DFT results

Calculations on an In atom (bonded to 4 O and 1 H; to 5 O without the defect; 1.82 Å from the defect) at an O vacancy holding two H (charge +2; as one H on metal and a hydroxyl; the missing O was bonded to 3 In and 1 Zn; nearest metals In at 1.8 Å, Zn at 2.0 Å, In at 2.4 Å, In at 2.6 Å and Ga at 3.5 Å) in InGaZnO$_4$ (amorphous) with HSE06 on r2SCAN geometries (remark: such values missed their lab check, which had only other elements; a learned potential made the glass; includes a lasting rearrangement of the glass) yield a quadrupole coupling C_Q of ¹¹⁵In of -87 MHz.